DFT (r2SCAN) predicts that a Zn atom (bonded to 4 O; 2.16 Å from the defect) at an O vacancy holding two H (charge 0; as two H on metals; the missing O was bonded to 1 In, 1 Ga and 1 Zn; nearest metals Ga at 1.8 Å, Zn at 2.2 Å, In at 2.3 Å, Zn at 2.8 Å and Ga at 3.6 Å) in amorphous InGaZnO4 (remark: such values missed their lab check; a learned potential made the glass; includes a lasting rearrangement of the glass; the sign means little, as η is near 1) has a quadrupole coupling C_Q of ⁶⁷Zn of -19.2 MHz and a field-gradient asymmetry η of 0.99.